{"compound": "Sc2Sb3Te3Br9", "space_group": "P31m", "method": "an optimally tuned hybrid (PBE-based, with a spin-orbit correction)", "calculated excess of the least direct gap over the band gap, by the optimally tuned hybrid [eV]": 0.28}
{"compound": "CaSeO4", "space_group": "I41/a", "method": "DD-r2SCANH with spin-orbit coupling", "calculated band gap [eV]": 7.70}